Relaxed structures from a DFT study of Zn at the Σ19 (331)[1-10] symmetric tilt grain boundary in fcc Cu

They can include metastable forms and reference structures, such as a clean host or a free molecule. Learned potentials proposed many of the starting structures, and made any amorphous part.

A periodic cell (Cu223Zn), relaxed in r2SCAN with the first 40 atoms held:
224
Lattice="10.1135 0 0 5.0567 11.0209 0 0 0 23.4153" pbc="T T T"
Cu 6.321 10.588 0.041
Cu 8.849 10.588 0.041
Cu 11.377 10.588 0.041
Cu 13.906 10.588 0.041
Cu 3.793 7.366 0.924
Cu 6.321 7.366 0.924
Cu 8.849 7.366 0.924
Cu 11.377 7.366 0.924
Cu 2.528 1.456 1.102
Cu 5.057 1.456 1.102
Cu 7.585 1.456 1.102
Cu 10.113 1.456 1.102
Cu 3.793 3.481 1.735
Cu 6.321 3.481 1.735
Cu 8.849 3.481 1.735
Cu 11.377 3.481 1.735
Cu 5.057 9.271 1.764
Cu 7.585 9.271 1.764
Cu 10.113 9.271 1.764
Cu 12.641 9.271 1.764
Cu 2.528 3.761 21.651
Cu 5.057 3.761 21.651
Cu 7.585 3.761 21.651
Cu 10.113 3.761 21.651
Cu 6.321 8.992 21.681
Cu 8.849 8.992 21.681
Cu 11.377 8.992 21.681
Cu 13.906 8.992 21.681
Cu 5.057 6.966 22.313
Cu 7.585 6.966 22.313
Cu 10.113 6.966 22.313
Cu 12.641 6.966 22.313
Cu 1.264 1.856 22.492
Cu 3.793 1.856 22.492
Cu 6.321 1.856 22.492
Cu 8.849 1.856 22.492
Cu 3.793 5.078 23.374
Cu 6.321 5.078 23.374
Cu 8.849 5.078 23.374
Cu 11.377 5.078 23.374
Cu 5.056 5.629 2.311
Cu 7.584 5.629 2.312
Cu 10.113 5.628 2.31
Cu 12.641 5.628 2.31
Cu 1.262 0.129 2.716
Cu 3.791 0.129 2.716
Cu 6.319 0.129 2.716
Cu 8.848 0.129 2.716
Cu 3.79 7.697 3.338
Cu 6.319 7.697 3.339
Cu 8.847 7.697 3.338
Cu 11.375 7.697 3.338
Cu 2.527 2.154 3.482
Cu 5.055 2.155 3.483
Cu 7.584 2.155 3.483
Cu 10.112 2.154 3.483
Cu 3.792 4.243 4.115
Cu 6.32 4.243 4.116
Cu 8.848 4.243 4.116
Cu 11.376 4.242 4.114
Cu 5.054 9.691 4.281
Cu 7.583 9.691 4.281
Cu 10.111 9.691 4.281
Cu 12.64 9.691 4.281
Cu 5.055 6.255 4.919
Cu 7.584 6.255 4.919
Cu 10.112 6.255 4.916
Cu 12.64 6.255 4.916
Cu 1.263 0.688 5.144
Cu 3.791 0.688 5.143
Cu 6.319 0.688 5.143
Cu 8.848 0.688 5.143
Cu 11.376 8.259 5.849
Cu 2.527 2.748 5.852
Cu 5.055 2.748 5.853
Cu 7.583 2.748 5.853
Cu 10.112 2.748 5.852
Cu 3.791 8.259 5.851
Cu 6.319 8.26 5.851
Cu 8.847 8.259 5.851
Cu 3.791 4.809 6.559
Cu 6.319 4.809 6.562
Cu 8.847 4.809 6.559
Cu 11.375 4.808 6.556
Cu 5.055 10.264 6.782
Cu 7.583 10.264 6.782
Cu 10.111 10.264 6.782
Cu 12.64 10.264 6.782
Cu 5.056 6.828 7.421
Cu 7.583 6.828 7.421
Cu 10.111 6.826 7.416
Cu 12.641 6.826 7.416
Cu 1.262 1.254 7.589
Cu 3.79 1.252 7.588
Cu 6.318 1.251 7.588
Cu 8.847 1.253 7.588
Cu 2.526 3.341 8.221
Cu 5.055 3.34 8.222
Cu 7.582 3.34 8.222
Cu 10.111 3.341 8.221
Cu 6.32 8.826 8.363
Cu 8.846 8.826 8.362
Cu 11.377 8.824 8.359
Cu 13.907 8.826 8.362
Cu 3.795 5.366 8.988
Cu 6.319 5.367 8.99
Cu 8.843 5.366 8.988
Cu 11.376 5.365 8.98
Cu 5.055 10.89 9.394
Cu 7.581 10.89 9.394
Cu 10.11 10.885 9.392
Cu 12.639 10.885 9.393
Cu 5.056 7.254 9.933
Cu 7.578 7.254 9.933
Cu 10.103 7.255 9.921
Cu 12.645 7.255 9.921
Cu 1.26 2.015 9.972
Cu 3.79 2.009 9.969
Cu 6.317 2.008 9.969
Cu 8.843 2.009 9.969
Cu 2.531 4.035 10.602
Cu 5.056 4.032 10.605
Cu 7.579 4.032 10.605
Cu 10.104 4.035 10.602
Cu 6.314 9.156 10.783
Cu 8.841 9.154 10.783
Cu 11.371 9.153 10.78
Cu 13.901 9.153 10.783
Cu 3.808 5.934 11.659
Cu 6.315 5.932 11.659
Cu 8.822 5.934 11.659
Zn 11.372 5.955 11.683
Cu 1.267 0.421 11.752
Cu 3.795 0.419 11.751
Cu 6.324 0.417 11.75
Cu 8.852 0.419 11.751
Cu 3.795 3.649 12.636
Cu 8.851 3.649 12.636
Cu 11.38 3.63 12.63
Cu 6.323 3.651 12.636
Cu 5.055 9.55 12.811
Cu 7.584 9.551 12.81
Cu 10.112 9.552 12.811
Cu 12.641 9.551 12.811
Cu 3.791 7.526 13.447
Cu 6.321 7.526 13.441
Cu 8.85 7.527 13.447
Cu 2.533 1.738 13.475
Cu 5.06 1.74 13.471
Cu 7.585 1.74 13.471
Cu 10.112 1.739 13.475
Cu 11.377 7.539 13.487
Cu 2.532 5.378 14.042
Cu 5.058 5.382 14.027
Cu 7.584 5.382 14.027
Cu 10.11 5.377 14.042
Cu 6.322 10.882 14.424
Cu 8.85 10.881 14.425
Cu 11.378 10.879 14.425
Cu 13.907 10.881 14.425
Cu 6.322 3.31 15.05
Cu 3.794 3.31 15.05
Cu 8.849 3.309 15.05
Cu 11.378 3.308 15.051
Cu 5.06 8.858 15.193
Cu 7.585 8.857 15.193
Cu 10.111 8.862 15.203
Cu 12.648 8.862 15.203
Cu 3.794 6.77 15.83
Cu 6.321 6.769 15.826
Cu 8.849 6.77 15.83
Cu 11.378 6.77 15.846
Cu 2.529 1.317 15.994
Cu 5.057 1.316 15.992
Cu 7.585 1.316 15.992
Cu 10.114 1.316 15.994
Cu 2.529 4.752 16.631
Cu 5.057 4.754 16.627
Cu 7.586 4.754 16.627
Cu 10.114 4.752 16.631
Cu 6.321 10.323 16.857
Cu 8.848 10.324 16.858
Cu 11.378 10.325 16.859
Cu 13.908 10.324 16.859
Cu 1.264 2.748 17.564
Cu 3.793 2.749 17.562
Cu 6.321 2.749 17.562
Cu 8.849 2.749 17.562
Cu 5.057 8.262 17.564
Cu 7.585 8.262 17.563
Cu 10.113 8.263 17.569
Cu 12.642 8.263 17.569
Cu 3.792 6.199 18.27
Cu 6.321 6.199 18.269
Cu 8.849 6.199 18.27
Cu 11.377 6.198 18.276
Cu 2.528 0.747 18.5
Cu 5.056 0.747 18.499
Cu 7.585 0.747 18.499
Cu 10.113 0.747 18.5
Cu 2.528 4.181 19.133
Cu 5.057 4.182 19.131
Cu 7.585 4.182 19.131
Cu 10.113 4.181 19.132
Cu 6.32 9.754 19.301
Cu 8.848 9.755 19.302
Cu 11.377 9.756 19.303
Cu 13.905 9.755 19.302
Cu 5.055 7.665 19.932
Cu 7.583 7.665 19.932
Cu 10.112 7.665 19.934
Cu 12.64 7.665 19.934
Cu 1.264 2.189 20.078
Cu 3.792 2.189 20.077
Cu 6.321 2.189 20.077
Cu 8.849 2.189 20.077
Cu 3.792 5.639 20.699
Cu 6.32 5.64 20.698
Cu 8.848 5.639 20.699
Cu 11.377 5.639 20.701
Cu 2.528 0.12 21.104
Cu 5.057 0.12 21.104
Cu 7.585 0.12 21.104
Cu 10.113 0.12 21.104

A periodic cell (Cu223Zn), relaxed in r2SCAN with the first 40 atoms held:
224
Lattice="10.1135 0 0 5.0567 11.0209 0 0 0 23.4153" pbc="T T T"
Cu 6.321 10.588 0.041
Cu 8.849 10.588 0.041
Cu 11.377 10.588 0.041
Cu 13.906 10.588 0.041
Cu 3.793 7.366 0.924
Cu 6.321 7.366 0.924
Cu 8.849 7.366 0.924
Cu 11.377 7.366 0.924
Cu 2.528 1.456 1.102
Cu 5.057 1.456 1.102
Cu 7.585 1.456 1.102
Cu 10.113 1.456 1.102
Cu 3.793 3.481 1.735
Cu 6.321 3.481 1.735
Cu 8.849 3.481 1.735
Cu 11.377 3.481 1.735
Cu 5.057 9.271 1.764
Cu 7.585 9.271 1.764
Cu 10.113 9.271 1.764
Cu 12.641 9.271 1.764
Cu 2.528 3.761 21.651
Cu 5.057 3.761 21.651
Cu 7.585 3.761 21.651
Cu 10.113 3.761 21.651
Cu 6.321 8.992 21.681
Cu 8.849 8.992 21.681
Cu 11.377 8.992 21.681
Cu 13.906 8.992 21.681
Cu 5.057 6.966 22.313
Cu 7.585 6.966 22.313
Cu 10.113 6.966 22.313
Cu 12.641 6.966 22.313
Cu 1.264 1.856 22.492
Cu 3.793 1.856 22.492
Cu 6.321 1.856 22.492
Cu 8.849 1.856 22.492
Cu 3.793 5.078 23.374
Cu 6.321 5.078 23.374
Cu 8.849 5.078 23.374
Cu 11.377 5.078 23.374
Cu 5.056 5.629 2.311
Cu 7.584 5.629 2.311
Cu 10.112 5.629 2.311
Cu 12.641 5.629 2.31
Cu 1.262 0.128 2.714
Cu 3.791 0.129 2.716
Cu 6.319 0.129 2.717
Cu 8.847 0.129 2.717
Cu 3.79 7.698 3.338
Cu 6.318 7.698 3.337
Cu 8.847 7.698 3.338
Cu 11.375 7.698 3.338
Cu 2.526 2.154 3.483
Cu 5.055 2.153 3.484
Cu 7.583 2.154 3.485
Cu 10.112 2.154 3.484
Cu 3.791 4.242 4.115
Cu 6.319 4.242 4.115
Cu 8.848 4.242 4.115
Cu 11.376 4.243 4.114
Cu 5.054 9.691 4.282
Cu 7.583 9.691 4.282
Cu 10.111 9.692 4.283
Cu 12.639 9.692 4.283
Cu 5.055 6.256 4.915
Cu 7.583 6.256 4.916
Cu 10.112 6.255 4.916
Cu 12.64 6.255 4.916
Cu 1.262 0.685 5.14
Cu 3.79 0.687 5.146
Cu 6.319 0.687 5.148
Cu 8.847 0.686 5.146
Cu 6.319 8.26 5.849
Cu 2.526 2.747 5.853
Cu 5.054 2.747 5.854
Cu 7.583 2.747 5.855
Cu 10.111 2.747 5.853
Cu 3.79 8.26 5.851
Cu 8.847 8.26 5.851
Cu 11.375 8.259 5.852
Cu 3.791 4.81 6.556
Cu 6.318 4.809 6.558
Cu 8.845 4.81 6.556
Cu 11.374 4.808 6.557
Cu 5.053 10.261 6.787
Cu 7.582 10.261 6.787
Cu 10.111 10.262 6.788
Cu 12.638 10.262 6.788
Cu 5.056 6.829 7.417
Cu 7.582 6.829 7.417
Cu 10.111 6.827 7.417
Cu 12.64 6.827 7.417
Cu 1.261 1.25 7.58
Cu 3.79 1.252 7.593
Cu 6.317 1.253 7.595
Cu 8.845 1.252 7.593
Cu 2.529 3.344 8.221
Cu 5.055 3.344 8.223
Cu 7.579 3.344 8.224
Cu 10.105 3.344 8.221
Cu 6.319 8.822 8.368
Cu 8.849 8.819 8.367
Cu 11.376 8.818 8.367
Cu 13.902 8.819 8.366
Cu 3.793 5.37 8.981
Cu 6.318 5.371 8.983
Cu 8.843 5.37 8.981
Cu 11.375 5.372 8.981
Cu 5.047 10.876 9.4
Cu 7.587 10.875 9.4
Cu 10.112 10.884 9.399
Cu 12.635 10.884 9.399
Cu 5.051 7.245 9.934
Cu 7.582 7.245 9.934
Cu 10.109 7.244 9.937
Cu 12.638 7.244 9.937
Zn 1.258 2.007 10.014
Cu 3.804 2.017 9.979
Cu 6.315 2.017 9.978
Cu 8.825 2.018 9.98
Cu 2.53 4.064 10.607
Cu 5.054 4.051 10.605
Cu 7.579 4.052 10.605
Cu 10.103 4.065 10.607
Cu 6.314 9.133 10.792
Cu 8.844 9.143 10.787
Cu 11.37 9.143 10.787
Cu 13.898 9.144 10.787
Cu 3.789 5.944 11.67
Cu 6.314 5.941 11.665
Cu 8.838 5.944 11.67
Cu 11.37 5.945 11.671
Cu 1.267 0.383 11.782
Cu 3.794 0.411 11.755
Cu 6.325 0.414 11.75
Cu 8.854 0.411 11.755
Cu 3.796 3.656 12.635
Cu 6.322 3.654 12.633
Cu 8.849 3.656 12.635
Cu 11.379 3.66 12.638
Cu 5.051 9.533 12.817
Cu 7.589 9.533 12.817
Cu 10.114 9.546 12.813
Cu 12.639 9.546 12.813
Cu 2.53 1.748 13.472
Cu 5.058 1.744 13.467
Cu 7.587 1.744 13.467
Cu 10.115 1.748 13.472
Cu 3.789 7.523 13.458
Cu 6.321 7.521 13.455
Cu 8.853 7.524 13.457
Cu 11.377 7.528 13.456
Cu 2.529 5.381 14.031
Cu 5.058 5.381 14.03
Cu 7.585 5.381 14.03
Cu 10.113 5.381 14.03
Cu 6.322 10.881 14.42
Cu 8.85 10.883 14.421
Cu 11.379 10.884 14.421
Cu 13.908 10.883 14.421
Cu 3.794 3.311 15.05
Cu 6.322 3.311 15.048
Cu 8.85 3.311 15.049
Cu 11.379 3.312 15.051
Cu 5.059 8.858 15.199
Cu 7.587 8.858 15.199
Cu 10.115 8.861 15.198
Cu 12.644 8.861 15.198
Cu 3.794 6.769 15.833
Cu 6.322 6.768 15.833
Cu 8.85 6.769 15.832
Cu 11.379 6.769 15.831
Cu 2.528 1.317 15.992
Cu 5.057 1.318 15.99
Cu 7.586 1.318 15.99
Cu 10.114 1.317 15.992
Cu 2.53 4.753 16.63
Cu 5.058 4.753 16.63
Cu 7.586 4.753 16.629
Cu 10.114 4.753 16.63
Cu 6.321 10.325 16.856
Cu 8.849 10.325 16.856
Cu 11.378 10.325 16.856
Cu 13.907 10.325 16.856
Cu 1.264 2.749 17.562
Cu 3.793 2.749 17.562
Cu 6.321 2.748 17.562
Cu 8.85 2.748 17.562
Cu 5.057 8.263 17.567
Cu 7.585 8.263 17.567
Cu 10.114 8.263 17.565
Cu 12.642 8.263 17.565
Cu 3.793 6.199 18.271
Cu 6.321 6.199 18.271
Cu 8.849 6.199 18.271
Cu 11.378 6.199 18.271
Cu 2.528 0.747 18.499
Cu 5.056 0.747 18.497
Cu 7.585 0.747 18.498
Cu 10.113 0.747 18.498
Cu 2.529 4.181 19.132
Cu 5.057 4.181 19.132
Cu 7.585 4.181 19.132
Cu 10.114 4.181 19.132
Cu 6.32 9.755 19.301
Cu 8.848 9.755 19.301
Cu 11.377 9.755 19.301
Cu 13.905 9.755 19.301
Cu 5.055 7.665 19.933
Cu 7.584 7.665 19.933
Cu 10.112 7.665 19.933
Cu 12.64 7.665 19.933
Cu 1.264 2.189 20.077
Cu 3.792 2.189 20.077
Cu 6.321 2.188 20.077
Cu 8.849 2.189 20.077
Cu 3.792 5.639 20.699
Cu 6.32 5.639 20.699
Cu 8.849 5.639 20.699
Cu 11.377 5.64 20.699
Cu 2.528 0.12 21.104
Cu 5.056 0.119 21.103
Cu 7.585 0.119 21.103
Cu 10.113 0.12 21.103

A periodic cell (Cu223Zn), relaxed in r2SCAN with the first 40 atoms held:
224
Lattice="10.1135 0 0 5.0567 11.0209 0 0 0 23.4153" pbc="T T T"
Cu 6.321 10.588 0.041
Cu 8.849 10.588 0.041
Cu 11.377 10.588 0.041
Cu 13.906 10.588 0.041
Cu 3.793 7.366 0.924
Cu 6.321 7.366 0.924
Cu 8.849 7.366 0.924
Cu 11.377 7.366 0.924
Cu 2.528 1.456 1.102
Cu 5.057 1.456 1.102
Cu 7.585 1.456 1.102
Cu 10.113 1.456 1.102
Cu 3.793 3.481 1.735
Cu 6.321 3.481 1.735
Cu 8.849 3.481 1.735
Cu 11.377 3.481 1.735
Cu 5.057 9.271 1.764
Cu 7.585 9.271 1.764
Cu 10.113 9.271 1.764
Cu 12.641 9.271 1.764
Cu 2.528 3.761 21.651
Cu 5.057 3.761 21.651
Cu 7.585 3.761 21.651
Cu 10.113 3.761 21.651
Cu 6.321 8.992 21.681
Cu 8.849 8.992 21.681
Cu 11.377 8.992 21.681
Cu 13.906 8.992 21.681
Cu 5.057 6.966 22.313
Cu 7.585 6.966 22.313
Cu 10.113 6.966 22.313
Cu 12.641 6.966 22.313
Cu 1.264 1.856 22.492
Cu 3.793 1.856 22.492
Cu 6.321 1.856 22.492
Cu 8.849 1.856 22.492
Cu 3.793 5.078 23.374
Cu 6.321 5.078 23.374
Cu 8.849 5.078 23.374
Cu 11.377 5.078 23.374
Cu 5.056 5.629 2.311
Cu 7.584 5.629 2.311
Cu 10.112 5.628 2.31
Cu 12.641 5.628 2.309
Cu 1.262 0.128 2.716
Cu 3.79 0.129 2.716
Cu 6.319 0.128 2.716
Cu 8.847 0.128 2.716
Cu 3.79 7.697 3.338
Cu 6.318 7.697 3.339
Cu 8.847 7.697 3.338
Cu 11.375 7.697 3.338
Cu 2.527 2.153 3.483
Cu 5.055 2.153 3.483
Cu 7.583 2.153 3.483
Cu 10.111 2.153 3.483
Cu 3.791 4.242 4.114
Cu 6.319 4.242 4.115
Cu 8.847 4.242 4.114
Cu 11.376 4.242 4.114
Cu 5.054 9.69 4.283
Cu 7.582 9.69 4.283
Cu 10.11 9.69 4.282
Cu 12.639 9.69 4.282
Cu 5.055 6.255 4.918
Cu 7.583 6.255 4.918
Cu 10.112 6.253 4.915
Cu 12.64 6.254 4.915
Cu 1.262 0.687 5.145
Cu 3.79 0.686 5.144
Cu 6.318 0.686 5.144
Cu 8.847 0.686 5.144
Cu 2.525 2.747 5.851
Cu 5.054 2.746 5.852
Cu 7.582 2.746 5.852
Cu 10.111 2.747 5.851
Cu 3.79 8.258 5.852
Cu 6.318 8.259 5.854
Cu 8.846 8.258 5.851
Cu 11.375 8.257 5.85
Cu 3.79 4.806 6.557
Cu 6.318 4.807 6.558
Cu 8.845 4.807 6.557
Cu 11.374 4.806 6.556
Cu 5.054 10.262 6.786
Cu 7.581 10.262 6.786
Cu 10.109 10.261 6.785
Cu 12.639 10.261 6.785
Cu 5.055 6.824 7.421
Cu 7.582 6.824 7.421
Cu 10.11 6.822 7.415
Cu 12.64 6.822 7.415
Cu 1.26 1.254 7.59
Cu 3.786 1.254 7.587
Cu 6.317 1.25 7.588
Cu 8.848 1.254 7.587
Cu 2.525 3.341 8.221
Cu 5.053 3.337 8.221
Cu 7.581 3.337 8.221
Cu 10.11 3.341 8.222
Cu 6.318 8.821 8.368
Cu 8.844 8.82 8.365
Cu 11.375 8.817 8.36
Cu 13.907 8.821 8.365
Cu 3.793 5.359 8.983
Cu 6.318 5.36 8.986
Cu 8.842 5.36 8.983
Cu 11.374 5.363 8.983
Cu 5.056 10.89 9.396
Cu 7.578 10.89 9.395
Cu 10.102 10.896 9.387
Cu 12.645 10.896 9.387
Cu 5.056 7.242 9.936
Cu 7.576 7.242 9.936
Cu 10.098 7.235 9.927
Cu 12.648 7.234 9.927
Cu 1.258 2.019 9.974
Cu 3.784 2.017 9.971
Cu 6.315 2.015 9.971
Cu 8.845 2.017 9.972
Cu 2.524 4.045 10.605
Cu 5.052 4.04 10.606
Cu 7.58 4.04 10.607
Cu 10.108 4.045 10.605
Cu 6.314 9.148 10.787
Cu 8.828 9.147 10.787
Zn 11.371 9.13 10.802
Cu 13.913 9.146 10.788
Cu 1.267 0.42 11.749
Cu 3.793 0.422 11.749
Cu 8.854 0.421 11.75
Cu 3.787 5.934 11.666
Cu 6.313 5.931 11.667
Cu 8.839 5.934 11.666
Cu 11.37 5.936 11.665
Cu 6.324 0.428 11.756
Cu 3.793 3.65 12.634
Cu 6.322 3.647 12.635
Cu 8.85 3.65 12.634
Cu 11.379 3.651 12.633
Cu 5.059 9.556 12.817
Cu 7.58 9.557 12.816
Cu 10.102 9.561 12.826
Cu 12.65 9.561 12.827
Cu 3.794 7.529 13.446
Cu 6.321 7.528 13.444
Cu 8.847 7.529 13.446
Cu 2.529 1.745 13.471
Cu 5.057 1.743 13.474
Cu 7.588 1.743 13.474
Cu 10.116 1.745 13.471
Cu 11.377 7.531 13.454
Cu 2.528 5.384 14.023
Cu 5.057 5.382 14.024
Cu 7.585 5.382 14.024
Cu 10.113 5.384 14.023
Cu 6.322 10.888 14.429
Cu 8.846 10.889 14.432
Cu 11.378 10.887 14.433
Cu 13.911 10.889 14.432
Cu 3.793 3.314 15.049
Cu 6.322 3.313 15.05
Cu 8.85 3.313 15.049
Cu 11.378 3.315 15.048
Cu 5.059 8.86 15.195
Cu 7.586 8.86 15.194
Cu 10.114 8.86 15.2
Cu 12.644 8.86 15.2
Cu 3.793 6.769 15.826
Cu 6.322 6.77 15.825
Cu 8.85 6.769 15.826
Cu 11.378 6.769 15.829
Cu 2.527 1.323 15.995
Cu 5.056 1.321 15.996
Cu 7.586 1.321 15.996
Cu 10.114 1.323 15.995
Cu 2.529 4.755 16.628
Cu 5.058 4.756 16.628
Cu 7.586 4.756 16.628
Cu 10.114 4.755 16.628
Cu 6.321 10.325 16.857
Cu 8.849 10.325 16.859
Cu 11.378 10.326 16.86
Cu 13.906 10.326 16.858
Cu 1.264 2.753 17.564
Cu 3.793 2.752 17.564
Cu 6.321 2.752 17.564
Cu 8.849 2.752 17.564
Cu 5.057 8.262 17.563
Cu 7.585 8.262 17.563
Cu 10.113 8.262 17.566
Cu 12.642 8.262 17.566
Cu 3.792 6.2 18.27
Cu 6.321 6.2 18.269
Cu 8.849 6.2 18.27
Cu 11.377 6.2 18.27
Cu 2.528 0.749 18.499
Cu 5.056 0.748 18.501
Cu 7.585 0.748 18.5
Cu 10.113 0.749 18.499
Cu 2.528 4.184 19.133
Cu 5.057 4.184 19.132
Cu 7.585 4.184 19.132
Cu 10.113 4.184 19.133
Cu 6.32 9.755 19.301
Cu 8.848 9.755 19.301
Cu 11.377 9.755 19.302
Cu 13.905 9.755 19.301
Cu 5.055 7.665 19.932
Cu 7.583 7.666 19.932
Cu 10.112 7.665 19.933
Cu 12.64 7.665 19.933
Cu 1.264 2.19 20.077
Cu 3.792 2.19 20.078
Cu 6.321 2.191 20.077
Cu 8.849 2.19 20.077
Cu 3.792 5.64 20.699
Cu 6.32 5.64 20.699
Cu 8.848 5.64 20.699
Cu 11.377 5.64 20.699
Cu 2.528 0.12 21.103
Cu 5.056 0.12 21.104
Cu 7.585 0.12 21.104
Cu 10.113 0.12 21.103

A periodic cell (Cu223Zn), relaxed in r2SCAN with the first 40 atoms held:
224
Lattice="10.1135 0 0 5.0567 11.0209 0 0 0 23.4153" pbc="T T T"
Cu 6.321 10.588 0.041
Cu 8.849 10.588 0.041
Cu 11.377 10.588 0.041
Cu 13.906 10.588 0.041
Cu 3.793 7.366 0.924
Cu 6.321 7.366 0.924
Cu 8.849 7.366 0.924
Cu 11.377 7.366 0.924
Cu 2.528 1.456 1.102
Cu 5.057 1.456 1.102
Cu 7.585 1.456 1.102
Cu 10.113 1.456 1.102
Cu 3.793 3.481 1.735
Cu 6.321 3.481 1.735
Cu 8.849 3.481 1.735
Cu 11.377 3.481 1.735
Cu 5.057 9.271 1.764
Cu 7.585 9.271 1.764
Cu 10.113 9.271 1.764
Cu 12.641 9.271 1.764
Cu 2.528 3.761 21.651
Cu 5.057 3.761 21.651
Cu 7.585 3.761 21.651
Cu 10.113 3.761 21.651
Cu 6.321 8.992 21.681
Cu 8.849 8.992 21.681
Cu 11.377 8.992 21.681
Cu 13.906 8.992 21.681
Cu 5.057 6.966 22.313
Cu 7.585 6.966 22.313
Cu 10.113 6.966 22.313
Cu 12.641 6.966 22.313
Cu 1.264 1.856 22.492
Cu 3.793 1.856 22.492
Cu 6.321 1.856 22.492
Cu 8.849 1.856 22.492
Cu 3.793 5.078 23.374
Cu 6.321 5.078 23.374
Cu 8.849 5.078 23.374
Cu 11.377 5.078 23.374
Cu 5.056 5.629 2.311
Cu 7.584 5.629 2.311
Cu 10.112 5.628 2.309
Cu 12.641 5.629 2.311
Cu 1.262 0.129 2.718
Cu 3.79 0.129 2.716
Cu 6.319 0.128 2.716
Cu 8.847 0.128 2.717
Cu 3.79 7.698 3.339
Cu 6.318 7.698 3.339
Cu 8.847 7.697 3.338
Cu 11.375 7.697 3.338
Cu 2.526 2.153 3.483
Cu 5.055 2.153 3.483
Cu 7.583 2.153 3.484
Cu 10.111 2.153 3.484
Cu 3.791 4.241 4.115
Cu 6.319 4.241 4.115
Cu 8.848 4.242 4.114
Cu 11.376 4.242 4.114
Cu 5.054 9.691 4.284
Cu 7.582 9.69 4.283
Cu 10.111 9.689 4.28
Cu 12.639 9.691 4.283
Cu 5.055 6.254 4.917
Cu 7.583 6.255 4.916
Cu 10.112 6.253 4.915
Cu 12.64 6.255 4.916
Cu 1.262 0.686 5.148
Cu 3.79 0.686 5.144
Cu 6.319 0.686 5.144
Cu 8.847 0.686 5.148
Cu 2.524 2.748 5.852
Cu 5.054 2.745 5.854
Cu 7.584 2.748 5.852
Cu 10.111 2.746 5.854
Cu 3.791 8.259 5.853
Cu 6.318 8.259 5.853
Cu 8.846 8.257 5.851
Cu 11.376 8.257 5.851
Cu 3.79 4.806 6.557
Cu 6.318 4.806 6.557
Cu 8.847 4.807 6.556
Cu 11.375 4.808 6.556
Cu 5.054 10.261 6.79
Cu 7.581 10.26 6.789
Cu 10.11 10.257 6.778
Cu 12.64 10.26 6.789
Cu 5.055 6.824 7.42
Cu 7.581 6.823 7.416
Cu 10.111 6.825 7.416
Cu 12.642 6.823 7.417
Cu 1.259 1.252 7.595
Cu 3.783 1.258 7.586
Cu 6.325 1.258 7.586
Cu 8.848 1.252 7.596
Cu 2.523 3.341 8.223
Cu 5.054 3.34 8.224
Cu 7.584 3.341 8.224
Cu 10.11 3.343 8.223
Cu 6.317 8.818 8.37
Cu 8.842 8.81 8.368
Cu 11.381 8.81 8.368
Cu 13.906 8.818 8.37
Cu 3.791 5.363 8.983
Cu 6.318 5.363 8.983
Cu 8.846 5.366 8.981
Cu 11.375 5.366 8.981
Cu 5.053 10.885 9.402
Cu 7.569 10.885 9.408
Zn 10.11 10.884 9.415
Cu 12.65 10.885 9.408
Cu 5.052 7.24 9.938
Cu 7.575 7.239 9.934
Cu 10.109 7.238 9.934
Cu 12.643 7.238 9.934
Cu 1.256 2.02 9.978
Cu 3.778 2.028 9.987
Cu 6.325 2.027 9.987
Cu 8.847 2.02 9.978
Cu 2.52 4.054 10.606
Cu 5.053 4.051 10.607
Cu 7.584 4.053 10.606
Cu 10.109 4.051 10.605
Cu 6.312 9.14 10.792
Cu 8.835 9.121 10.805
Cu 11.377 9.12 10.806
Cu 13.901 9.139 10.792
Cu 3.786 5.937 11.67
Cu 6.315 5.937 11.67
Cu 8.843 5.942 11.668
Cu 11.371 5.942 11.667
Cu 1.264 0.417 11.751
Cu 3.787 0.416 11.764
Cu 6.33 0.416 11.764
Cu 8.853 0.417 11.751
Cu 3.792 3.648 12.63
Cu 6.322 3.648 12.63
Cu 8.851 3.654 12.633
Cu 11.377 3.654 12.633
Cu 5.055 9.554 12.817
Cu 7.578 9.555 12.819
Cu 10.111 9.555 12.821
Cu 12.644 9.555 12.82
Cu 3.792 7.53 13.448
Cu 6.319 7.53 13.448
Cu 8.847 7.533 13.447
Cu 11.377 7.533 13.447
Cu 2.526 1.746 13.473
Cu 5.057 1.744 13.472
Cu 7.589 1.746 13.473
Cu 10.114 1.746 13.47
Cu 2.528 5.384 14.023
Cu 5.056 5.381 14.023
Cu 7.584 5.383 14.024
Cu 10.113 5.386 14.024
Cu 6.319 10.887 14.428
Cu 8.848 10.886 14.428
Cu 11.379 10.887 14.428
Cu 13.907 10.887 14.428
Cu 3.792 3.314 15.048
Cu 6.321 3.314 15.047
Cu 8.85 3.315 15.048
Cu 11.377 3.315 15.048
Cu 5.057 8.86 15.197
Cu 7.585 8.86 15.197
Cu 10.114 8.86 15.199
Cu 12.643 8.86 15.197
Cu 3.793 6.769 15.827
Cu 6.321 6.769 15.826
Cu 8.849 6.77 15.826
Cu 11.378 6.77 15.826
Cu 2.527 1.322 15.994
Cu 5.056 1.321 15.994
Cu 7.585 1.322 15.994
Cu 10.113 1.323 15.994
Cu 2.529 4.756 16.627
Cu 5.057 4.755 16.627
Cu 7.585 4.755 16.627
Cu 10.114 4.756 16.628
Cu 6.32 10.326 16.858
Cu 8.849 10.326 16.858
Cu 11.377 10.326 16.858
Cu 13.906 10.326 16.858
Cu 1.264 2.752 17.563
Cu 3.792 2.752 17.563
Cu 6.321 2.752 17.563
Cu 8.849 2.752 17.563
Cu 5.056 8.263 17.564
Cu 7.584 8.263 17.564
Cu 10.113 8.263 17.566
Cu 12.641 8.263 17.564
Cu 3.792 6.2 18.269
Cu 6.32 6.2 18.269
Cu 8.848 6.2 18.269
Cu 11.377 6.201 18.269
Cu 2.527 0.749 18.499
Cu 5.056 0.749 18.499
Cu 7.584 0.749 18.499
Cu 10.112 0.749 18.499
Cu 2.528 4.184 19.132
Cu 5.056 4.183 19.132
Cu 7.585 4.184 19.132
Cu 10.113 4.184 19.132
Cu 6.32 9.756 19.301
Cu 8.848 9.756 19.301
Cu 11.376 9.756 19.301
Cu 13.905 9.756 19.301
Cu 5.055 7.665 19.932
Cu 7.583 7.665 19.932
Cu 10.111 7.665 19.933
Cu 12.64 7.666 19.932
Cu 1.264 2.19 20.077
Cu 3.792 2.19 20.077
Cu 6.32 2.19 20.077
Cu 8.849 2.19 20.077
Cu 3.792 5.64 20.699
Cu 6.32 5.64 20.698
Cu 8.848 5.64 20.698
Cu 11.377 5.64 20.698
Cu 2.528 0.12 21.104
Cu 5.056 0.12 21.104
Cu 7.585 0.12 21.103
Cu 10.113 0.12 21.103
